DFT results

With GGA-PBEsol, we obtain for tetragonal Ru$_2$Ni$_7$PtPd$_2$ (No. 107) a density of states within about 0.4 eV of the Fermi energy of 1.587 states/eV per atom, an electron spin polarization in an energy window around E$_F$ of -23.05 %, an arithmetic mean of the Voigt and Reuss shear moduli of 105.7 GPa, an E$_{VRH}$ of 276.9 GPa, a frequency of the highest optical mode at Γ in the computed cell of 274.1 cm-1 and a highest spin moment of any atom of 0.511 μB.
With rVV10+U, we obtain for a neutral O interstitial defect in monoclinic TaMo$_3$Se$_4$Te$_4$ (No. 8) (24-atom simulation cell) a density of states within about 0.4 eV of the Fermi energy of 0.287 states/eV per atom.
With PBEsol+D3, we obtain for Bi incorporated on the Mg sublattice in tetragonal Mg$_2$CdZn$_2$Te$_5$ (No. 119) (1-in-6 replacement) a net spin magnetization integrated over the cell of 1 μB and a highest spin moment of any atom of 0.512 μB.
Calculations on a neutral Rh-on-Al antisite in Nb2RhAl3 (P63/mmc) (36-atom cell, from the pure elements) with GGA-PBEsol yield a defect formation enthalpy ΔH$_f$ of 0.42 eV.
With optPBE-vdW, we obtain for P substituting for As (site 3 of 3) in La2Cu3AuAs4 (C222) (1 in 12) a density of states within about 0.4 eV of the Fermi energy of 0.232 states/eV per atom.
Calculations on Li substituting for Si in reidite (ZrSiO4) (I41/a) (1 in 4) with PBEsol+SOC yield a net spin magnetization integrated over the cell of 2.999 μB, a highest spin moment of any atom of 0.506 μB and a maximum absolute m$_{orb}$ over all atomic sites of 0.003 μB.
Calculations on tetragonal SrNi$_2$Si$_2$ (No. 139) with HISS yield a calculated electronic band gap of 0.00 eV.
With WC, we obtain for rhombohedral Pb$_4$SnS$_4$Te (11-20) (No. 160) (4.2 Å slab) an ionization potential (IP) of 4.58 eV.
With MVS, we obtain for monoclinic Y$_2$Pt$_2$In$_3$ (001) (No. 12) (13.6 Å slab) a density of states within about 0.2 eV of the Fermi energy of 0.522 states/eV per atom.
Calculations on tetragonal HfFeGe (No. 129) with MACE-MPA-0 (machine-learned potential) yield a mean atomic volume of 15.7 Å³ per atom.
Calculations on tetragonal LaScPd$_2$ (110) (No. 123) (7.2 Å slab) with r²SCAN+SOC yield a calculated electronic band gap of 0.00 eV.
With r²SCAN+D3(BJ)-ATM, we obtain for orthorhombic Zr$_3$GaN (110) (No. 63) (6.4 Å slab) (remark: doubtful: it includes the strain energy of another functional's geometry) a surface energy of 2.33 J/m2.